Q: What does r2SCAN with HSE06 band edges give for Li on Mg's site in SrMgSi (Pnma)?
A: The (−/0) thermodynamic transition level above the valence band edge is 0.01 eV and the (−/0) thermodynamic transition level below the conduction band edge is 0.35 eV.

Task: estimate the r2SCAN with HSE06 band edges result for an O antisite on the Br site in tetragonal NdBi2O4Br (P4/mmm, tetragonal) (remark: 4f levels left out).
Answer: (−/+) thermodynamic transition level above the valence band edge 0.89 eV and (−/+) thermodynamic transition level below the conduction band edge 1.24 eV

Q: What does r2SCAN with HSE06 band edges give for a missing Co atom in orthorhombic CoGeTe (Pbca, orthorhombic)?
A: The (0/+) thermodynamic transition level above the valence band edge is 0.31 eV and the (0/+) thermodynamic transition level below the conduction band edge is 0.49 eV.

Q: What does HSE06 give for an O substitutional on As in chalcopyrite ZnSiAs2?
A: The (−/+) thermodynamic transition level above the valence band edge is 1.19 eV and the (−/+) thermodynamic transition level below the conduction band edge is 0.57 eV.

Task: estimate the r2SCAN+rVV10 with HSE06 band edges result for Cr on Mg's site in MgHgSe2 (P-4m2) (remark: further charges may be stable).
Answer: (+/2+) thermodynamic transition level above the valence band edge 0.32 eV, (+/2+) thermodynamic transition level below the conduction band edge 1.19 eV, (0/+) thermodynamic transition level above the valence band edge 0.90 eV and (0/+) thermodynamic transition level below the conduction band edge 0.61 eV

Q: What does HSE06 give for a Sn antisite on the Nb site in rhombohedral Ba6SnNb4O18 (R-3m, rhombohedral) (on the 6c site with fractional coordinates (0, 0, 0.28)) (remark: further charges may be stable)?
A: The (0/+) thermodynamic transition level above the valence band edge is 0.30 eV, the (0/+) thermodynamic transition level below the conduction band edge is 4.47 eV, the (−/0) thermodynamic transition level above the valence band edge is 0.54 eV and the (−/0) thermodynamic transition level below the conduction band edge is 4.22 eV.

Task: estimate the HSE06 result for a N substitutional on O complexed with an Al substitutional on Zr in monoclinic ZrO2 (P2_1/c, monoclinic) (remark: Al_Zr–N_O(+6) has rearranged away from the named sites; Al_Zr–N_O(+6) may not be converged; Al_Zr–N_O(+4) has rearranged away from the named sites).
Answer: (4+/6+) thermodynamic transition level above the valence band edge 0.84 eV and (4+/6+) thermodynamic transition level below the conduction band edge 4.37 eV

Task: estimate the HSE06 result for F on Se's site in tetradymite-type Bi2Te2Se (R-3m).
Answer: (0/+) thermodynamic transition level above the valence band edge 0.71 eV and (0/+) thermodynamic transition level below the conduction band edge 0.00 eV

Task: estimate the r2SCAN with HSE06 band edges result for a missing Ge atom in rhombohedral Al6Ge5 (R-3c, rhombohedral) (reduced coordinates (0.35, 0, 0.25), position 18e).
Answer: (4−/3−) thermodynamic transition level above the valence band edge 0.77 eV and (4−/3−) thermodynamic transition level below the conduction band edge 0.05 eV

Task: estimate the r2SCAN with HSE06 band edges result for In on Cd's site in Cu2CdSnSe2S2 (C2).
Answer: (0/+) thermodynamic transition level above the valence band edge 0.85 eV and (0/+) thermodynamic transition level below the conduction band edge 0.01 eV

Q: What does r2SCAN with HSE06 band edges give for a vanadium antisite on the Lu site in scheelite LuVO4 (remark: further charges may be stable)?
A: The (+/2+) thermodynamic transition level above the valence band edge is 1.46 eV, the (+/2+) thermodynamic transition level below the conduction band edge is 2.72 eV, the (0/+) thermodynamic transition level above the valence band edge is 2.03 eV, the (0/+) thermodynamic transition level below the conduction band edge is 2.15 eV, the (−/0) thermodynamic transition level above the valence band edge is 3.28 eV and the (−/0) thermodynamic transition level below the conduction band edge is 0.90 eV.

Task: estimate the r2SCAN result for an As substitutional on In in zincblende InP.
Answer: (+/2+) thermodynamic transition level above the valence band edge 0.32 eV and (0/+) thermodynamic transition level above the valence band edge 0.64 eV

Q: What does r2SCAN with HSE06 band edges give for a F substitutional on O in monoclinic BaSc2Si3O10 (P2_1/m, monoclinic) (4f position, fractional coordinates 0.15, 0.61, 0.49) (remark: further charges may be stable)?
A: The (−/+) thermodynamic transition level above the valence band edge is 5.07 eV and the (−/+) thermodynamic transition level below the conduction band edge is 1.77 eV.

Task: estimate the HSE06 result for a missing Li atom in orthorhombic Li2PdO2 (Immm, orthorhombic) (remark: further charges may be stable).
Answer: (−/0) thermodynamic transition level above the valence band edge 0.60 eV and (−/0) thermodynamic transition level below the conduction band edge 2.60 eV

Task: estimate the r2SCAN with HSE06 band edges result for a N substitutional on S in monoclinic Cu2B2SeS3 (C2, monoclinic) (site multiplicity 2, Wyckoff letter b, coordinates 0, 0.72, 0.5).
Answer: (−/0) thermodynamic transition level above the valence band edge 0.09 eV and (−/0) thermodynamic transition level below the conduction band edge 2.48 eV

Task: estimate the r2SCAN with HSE06 band edges result for a Mn substitutional on Ni in orthorhombic BaNiO2 (Cmcm, orthorhombic).
Answer: (0/+) thermodynamic transition level above the valence band edge 1.26 eV, (0/+) thermodynamic transition level below the conduction band edge 1.42 eV, (−/0) thermodynamic transition level above the valence band edge 1.92 eV and (−/0) thermodynamic transition level below the conduction band edge 0.76 eV